{"formula": "interstitial H near the HfO2/Si(001) interface", "case": "0.7 Å into the amorphous HfO2 from interface 1, the upper (001) face of Si against HfO2, bonded to 1 O at charge +1, bonded to 1 Hf + 1 Si at charge -1", "xc": "DFT-r2SCAN", "remark": "one site in one model; one charge is only metastable; its rebonding leaves an atom further out short of a bond; its depth differs with its charge; the same calculation in HSE06 missed its lab check", "Et − Ev (+1/0), Si [eV]": 2.19}